Calculated properties

When Ga on In's site next to a vacancy of In in bixbyite In2O3 in Ia-3 (on the In site with 6 O neighbours at a mean 2.19 Å and the In site with 6 O neighbours at a mean 2.19 Å, net spin 1 μB at charge -2 and 0 μB at charge -3, in a metastable form at charge -3) is calculated with HISS + one-dimensional multiphonon theory with HSE06 coupling (remark: one charge is never the lowest (negative U); the host also self-traps holes; from an extrapolated curve; other routes probably dominate; such values missed their lab check badly, and real capture can be far faster), the direct multiphonon capture cross-section at 300 K (hole capture at charge -3) is 1.2e-16 cm².

We ran HISS + one-dimensional multiphonon theory with HSE06 coupling on interstitial H paired with Hf-site In in monoclinic HfO2 in P2_1/c (spin magnetic moments of 1 and 0 μB in charge states -1 and -2, respectively, metastable in charge state -1) (remark: one charge is never the lowest (negative U); the pair isn't bound at some charges; the host also self-traps holes; other routes probably dominate; depends on where the coupling is taken; such values missed their lab check badly, and real capture can be far faster) and found that its direct multiphonon capture cross-section at 300 K (hole capture at charge -2) is 2.3e-18 cm².

We ran HSE06 + one-dimensional multiphonon theory on interstitial H paired with N-site F in wurtzite GaN in P6_3mc (overall spin moment 0 μB when the defect charge is +3, 1 μB when it is +2) (remark: one charge is never the lowest (negative U); the pair isn't bound at some charges; one vibration describes it poorly; from an extrapolated curve; near or past the s-wave limit, so it only shows fast capture; such values missed their lab check badly, and real capture can be far faster) and found that its direct multiphonon capture cross-section at 300 K (electron capture at charge +3) is 1e-11 cm², its direct multiphonon capture cross-section at 150 K (electron capture at charge +3) is 2.2e-11 cm², its direct multiphonon capture cross-section at 450 K (electron capture at charge +3) is 6.6e-12 cm², its direct multiphonon capture coefficient at 300 K (electron capture at charge +3) is 0.00027 cm³/s and its activation energy of the capture cross-section near 300 K (electron capture at charge +3) is -0.03 eV.

We ran HSE06 + one-dimensional multiphonon theory on Sn-site Zn in tetragonal rutile SnO2 (overall spin moment 1 μB when the defect charge is -1, 0 μB when it is -2) (remark: the carrier changes its orbital on the way; other routes probably dominate; depends on where the coupling is taken; such values missed their lab check badly, and real capture can be far faster) and found that its direct multiphonon capture cross-section at 300 K (electron capture at charge -1) is 1.4e-21 cm², its direct multiphonon capture cross-section at 150 K (electron capture at charge -1) is 3.8e-22 cm², its direct multiphonon capture cross-section at 450 K (electron capture at charge -1) is 2.4e-21 cm², its direct multiphonon capture coefficient at 300 K (electron capture at charge -1) is 3.4e-14 cm³/s and its activation energy of the capture cross-section near 300 K (electron capture at charge -1) is 0.04 eV.

We ran r2SCAN + one-dimensional multiphonon theory with HSE06 coupling on interstitial H paired with a N substitutional in cubic diamond (C) (overall spin moment 1 μB when the defect charge is +1, 0 μB when it is 0) (remark: such values missed their lab check badly, and real capture can be far faster) and found that its direct multiphonon capture cross-section at 300 K (hole capture at charge 0) is 1.5e-15 cm².

When O-site N in ordered Hf0.5Zr0.5O2 in Pc (O site, 2 Hf + 2 Zr neighbours at a mean 2.19 Å, net moment 1 μB at charge 0 and 0 μB at charge -1, metastable form at charge 0) is calculated with r2SCAN + one-dimensional multiphonon theory with HSE06 coupling (remark: one charge is never the lowest (negative U); the host also self-traps holes; near or past the s-wave limit, so it only shows fast capture; depends on where the coupling is taken; such values missed their lab check badly, and real capture can be far faster), the direct multiphonon capture cross-section at 300 K (hole capture at charge -1) is 6.3e-14 cm².

When an As-site vacancy paired with Ga-site B in zinc blende GaAs (spin magnetic moments of 1 and 0 μB in charge states 0 and -1, respectively, metastable in charge state 0) is calculated with r2SCAN + one-dimensional multiphonon theory with HSE06 coupling (remark: the same atoms are lower as another defect; a lower electronic state was found; the pair isn't bound at some charges; one vibration describes it poorly; from an extrapolated curve; other routes probably dominate; such values missed their lab check badly, and real capture can be far faster), the direct multiphonon capture cross-section at 300 K (hole capture at charge -1) is 1e-18 cm².

We ran HISS + one-dimensional multiphonon theory with HSE06 coupling on a C-site vacancy in β-SiC (overall spin moment 1 μB when the defect charge is +1, 0 μB when it is 0) (remark: a lower electronic state was found; other routes probably dominate; depends on where the coupling is taken; such values missed their lab check badly, and real capture can be far faster) and found that its direct multiphonon capture cross-section at 300 K (electron capture at charge +1) is 5.2e-19 cm².

We ran HISS + one-dimensional multiphonon theory with HSE06 coupling on In-site Sn paired with O-site N in InGaZnO4 in P2/m (cation-ordered, In site with 6 O neighbours (mean 2.19 Å) and O site with 3 In + 1 Zn neighbours (mean 2.12 Å), moment 2 μB in charge state +2 and 1 μB in charge state +1, metastable configuration at charge +1) (remark: one charge is never the lowest (negative U); the pair isn't bound at some charges; such values missed their lab check badly, and real capture can be far faster) and found that its direct multiphonon capture cross-section at 300 K (hole capture at charge +1) is 3.1e-18 cm².

When a Zn-site vacancy paired with O-site F in wurtzite ZnO (overall spin moment 2 μB when the defect charge is +1, 1 μB when it is 0) is calculated with r2SCAN + one-dimensional multiphonon theory with HSE06 coupling (remark: one charge would lose its carrier to a band; depends on the cell's size; from an extrapolated curve; other routes probably dominate; such values missed their lab check badly, and real capture can be far faster), the direct multiphonon capture cross-section at 300 K (electron capture at charge +1) is 5.3e-24 cm².

When Hf-site Ge in zircon-type HfSiO4 (overall spin moment 1 μB when the defect charge is +1, 0 μB when it is 0) is calculated with HISS + one-dimensional multiphonon theory with HSE06 coupling (remark: other routes probably dominate; such values missed their lab check badly, and real capture can be far faster), the direct multiphonon capture cross-section at 300 K (hole capture at charge 0) is 1.7e-17 cm².

When Zr-site Ir in monoclinic ZrO2 in P2_1/c (overall spin moment 2 μB when the defect charge is +1, 1 μB when it is 0) is calculated with r2SCAN + one-dimensional multiphonon theory with HSE06 coupling (remark: the spin is unsure; the host also self-traps holes; depends on where the coupling is taken; such values missed their lab check badly, and real capture can be far faster), the direct multiphonon capture cross-section at 300 K (hole capture at charge 0) is 1.1e-16 cm².

We ran r2SCAN + one-dimensional multiphonon theory with HSE06 coupling on interstitial Cl paired with a Se substitutional in diamond cubic Si in Fd-3m (overall spin moment 0 μB when the defect charge is +1, 1 μB when it is 0) (remark: it has rearranged away from the named sites; depends on the cell's size; other routes probably dominate; near or past the s-wave limit, so it only shows fast capture; such values missed their lab check badly, and real capture can be far faster) and found that its direct multiphonon capture cross-section at 300 K (electron capture at charge +1) is 1.5e-13 cm².

We ran HISS + one-dimensional multiphonon theory with HSE06 coupling on interstitial H paired with O-site S in alpha-quartz SiO2 (spin magnetic moments of 1 and 0 μB in charge states 0 and -1, respectively, metastable in charge state -1) (remark: one charge is never the lowest (negative U); one vibration describes it poorly; such values missed their lab check badly, and real capture can be far faster) and found that its direct multiphonon capture cross-section at 300 K (electron capture at charge 0) is 1.2e-14 cm².

When Pt on Ga's site in zinc-blende GaP in F-43m (net spin 1 μB at charge -2 and 0 μB at charge -3) is calculated with DD-r2SCAN + one-dimensional multiphonon theory with HSE06 coupling (remark: such values missed their lab check badly, and real capture can be far faster), the direct multiphonon capture cross-section at 300 K (electron capture at charge -2) is 2.7e-18 cm².

We ran HISS + one-dimensional multiphonon theory with HSE06 coupling on Al-site P in wurtzite AlN in P6_3mc (spin magnetic moments of 1 and 0 μB in charge states +1 and 0, respectively, metastable in charge state 0) (remark: one charge is never the lowest (negative U); one vibration describes it poorly; from an extrapolated curve; depends on where the coupling is taken; such values missed their lab check badly, and real capture can be far faster) and found that its direct multiphonon capture cross-section at 300 K (hole capture at charge 0) is 4.5e-24 cm².

We ran r2SCAN + one-dimensional multiphonon theory with HSE06 coupling on Al-site C in α-Al2O3 (overall spin moment 1 μB when the defect charge is 0, 0 μB when it is -1) (remark: it has rearranged away from the named sites; depends on where the coupling is taken; such values missed their lab check badly, and real capture can be far faster) and found that its direct multiphonon capture cross-section at 300 K (electron capture at charge 0) is 3e-14 cm².

When Au on Mg's site in MgO in Fm-3m (net spin 2 μB at charge +1 and 1 μB at charge 0) is calculated with HISS + one-dimensional multiphonon theory with HSE06 coupling (remark: the spin is unsure; the carrier changes its orbital on the way; other routes probably dominate; such values missed their lab check badly, and real capture can be far faster), the direct multiphonon capture cross-section at 300 K (hole capture at charge 0) is 2e-24 cm².

When Ga-site Bi in β-Ga2O3 (Ga site with 6 O ligands, mean bond length 2.00 Å, net spin moment 1 μB when the charge is +1 and 0 μB when it is 0) is calculated with HSE06 + one-dimensional multiphonon theory (remark: the host also self-traps holes; such values missed their lab check badly, and real capture can be far faster), the direct multiphonon capture cross-section at 300 K (hole capture at charge 0) is 1.5e-20 cm², the direct multiphonon capture cross-section at 150 K (hole capture at charge 0) is 6.4e-21 cm², the direct multiphonon capture cross-section at 450 K (hole capture at charge 0) is 4.8e-20 cm², the direct multiphonon capture coefficient at 300 K (hole capture at charge 0) is 9.1e-14 cm³/s and the activation energy of the capture cross-section near 300 K (hole capture at charge 0) is 0.06 eV.

When Sn on Zn's site in zinc-blende ZnSe in F-43m (net spin 1 μB at charge +1 and 0 μB at charge 0) is calculated with DD-r2SCAN + one-dimensional multiphonon theory with HSE06 coupling (remark: from an extrapolated curve; other routes probably dominate; such values missed their lab check badly, and real capture can be far faster), the direct multiphonon capture cross-section at 300 K (electron capture at charge +1) is 6e-17 cm².

We ran DD-r2SCAN + one-dimensional multiphonon theory with HSE06 coupling on Hf on Y's site in cubic Y2O3 in Ia-3 (on the Y site with 6 O neighbours at a mean 2.28 Å, net spin 0 μB at charge +1 and 1 μB at charge 0, in a metastable form at charge +1) (remark: from an extrapolated curve; near or past the s-wave limit, so it only shows fast capture; such values missed their lab check badly, and real capture can be far faster) and found that its direct multiphonon capture cross-section at 300 K (electron capture at charge +1) is 4e-13 cm².

We ran r2SCAN + one-dimensional multiphonon theory with HSE06 coupling on Ge-site Mn in rutile GeO2 in P4_2/mnm (overall spin moment 3 μB when the defect charge is 0, 4 μB when it is -1) (remark: a lower electronic state was found; such values missed their lab check badly, and real capture can be far faster) and found that its direct multiphonon capture cross-section at 300 K (electron capture at charge 0) is 8e-18 cm².

When a N-site vacancy paired with Si-site P in β-Si3N4 (N site with 3 Si ligands, mean bond length 1.74 Å, net spin moment 0 μB when the charge is -2 and 1 μB when it is -3) is calculated with DD-r2SCAN + one-dimensional multiphonon theory with HSE06 coupling (remark: a lower electronic state was found; it has rearranged away from the named sites; the repulsion is overstated; such values missed their lab check badly, and real capture can be far faster), the direct multiphonon capture cross-section at 300 K (electron capture at charge -2) is 4.4e-22 cm².

We ran r2SCAN + one-dimensional multiphonon theory with HSE06 coupling on Ti-site Cr in anatase TiO2 (overall spin moment 1 μB when the defect charge is +3, 2 μB when it is +2) (remark: the same atoms are lower as another defect; the spin is unsure; a lower electronic state was found; the carrier changes its orbital on the way; from an extrapolated curve; other routes probably dominate; such values missed their lab check badly, and real capture can be far faster) and found that its direct multiphonon capture cross-section at 300 K (electron capture at charge +3) is 1.6e-18 cm².